Calculated properties

orthorhombic Sn$_2$Ni$_2$Ba (Cmcm) by r²SCAN => magnetic moment 0.00 μB/atom
tetragonal OsMn (I4$_1$/amd) by r²SCAN => magnetic moment 0.00 μB/atom